Compound	Symmetry	Functional	Remark	Formation energy per atom [eV atom⁻¹]	measured
Rb2HfCl4Br2	I4/m	r²SCAN+D3(BJ)-ATM	-	-2.25	-
YRhAuCd	Pmmm, orthorhombic	DFT-HSE06	-	-0.61	-
CaMgTl₂	Fm3̄m, cubic	DFT-HSE06	doubtful: it includes the strain energy of another functional's geometry	-0.30	-
NaMgAsO₄	I4̄, tetragonal	DFT-r2SCAN	-	-2.08	-
PbHg₄Te₃Se₂	C2/m, monoclinic	PET-MAD-S 1.6 (machine-learned potential)	-	-0.16	-
ordered K₀.₅Rb₀.₅LiCdO₂	Cm, monoclinic	DFT-PBEsol	-	-1.32	-
ZnGePAs	I2₁2₁2₁, orthorhombic	DFT-HSE06	doubtful: it includes the strain energy of another functional's geometry	-0.25	-
Hf2ZnN	R-3m	vdW-DF-C09	-	-1.22	-
Sc₂SbSe	P6̄m2, hexagonal	AM05+SOC	doubtful: it includes the strain energy of another functional's geometry	-1.26	-
TiV₂C₂	R3̄m, rhombohedral	r²SCAN+rVV10+SOC	-	-0.79	-
Mo₄ZnGeC₂	P6̄m2, hexagonal	PET-OMAD-S (machine-learned potential)	-	-0.11	-
Zn4S3Te	P3m1	DFT-PBEsol	-	-0.66	-
Rb₂LaBiS₄	P2/m, monoclinic	SevenNet-l3i5 (machine-learned potential)	-	-1.35	-
LiLuS₂	I4₁/amd, tetragonal	PET-OMat-S (machine-learned potential)	-	-1.86	-
Ba₂AlTaO₆	Fm3̄m, cubic	r²SCAN+D3(BJ)-ATM	-	-3.34	-
NiCu₂	Cmcm, orthorhombic	PET-OMat-S (machine-learned potential)	-	0.02	-
NiVP₂	P6₃/mmc, hexagonal	DFT-PBEsol	-	-0.73	-
MgZr₃N	Pm3̄m, cubic	DFT-r2SCAN	-	-0.81	-
Cu₃Zn	Pmm2, orthorhombic	DFT (LDA)	doubtful: it includes the strain energy of another functional's geometry	-0.06	Cu3Zn (phase not stated): formation enthalpy -30.1 kJ/mol (298 K)
Cs₃Ag₃P₂	R3̄m, rhombohedral	DFT-r2SCAN	-	-0.42	-
ScAl4N5	I4/m	DFT-r2SCAN	-	-1.52	-
HgZn₂S₃	P6₃mc, hexagonal	DFT (LDA)	-	-0.69	-
ordered Mg₀.₅Cd₀.₅SnP₂	I4̄, tetragonal	BEEF-vdW	-	-0.22	-
ordered In₀.₅Al₀.₅As₀.₂₅Sb₀.₇₅	P3m1, trigonal	DFT-HSE06	doubtful: it includes the strain energy of another functional's geometry	-0.28	-
Ra₃SrTe₄	Cmmm, orthorhombic	DFT-r2SCAN	-	-2.00	-
Ti3RhAl3Sn2	P-62m	r²SCAN+D3(BJ)	-	-0.42	-
ScHfNi	P4/nmm, tetragonal	DFT-r2SCAN	-	-0.28	-
Sn3S3Se2Te	P3m1	rVV10	-	-0.33	-
SrMg2P2	P-3m1	DFT (LDA)	doubtful: it includes the strain energy of another functional's geometry	-1.01	-
stannite Cu2ZnGeS4	I-42m	DFT-r2SCAN	-	-0.58	-
ordered InP₀.₈₇₅As₀.₁₂₅	R3m, rhombohedral	rVV10	doubtful: it includes the strain energy of another functional's geometry	-0.20	-
Sr₂LaSi₆	P6/mmm, hexagonal	AM05+SOC	doubtful: it includes the strain energy of another functional's geometry	-0.47	-